{"compound": "solid B3N9Cl6 (SMILES N#[N+]N1[B-](Cl)(Cl)N([N+]#N)[B-](Cl)(Cl)N([N+]#N)[B-]1(Cl)Cl)", "system": "molecular crystal, space group P21/c, Z = 4 in the primitive cell", "method": "rev-vdW-DF2", "mean r(B–Cl) [angstrom]": 1.823, "mean r(B–N) [angstrom]": 1.593, "shortest intermolecular d(Cl···N) [angstrom]": 3.30, "smallest intermolecular N–N separation [angstrom]": 3.17, "smallest intermolecular Cl–Cl separation [angstrom]": 3.51}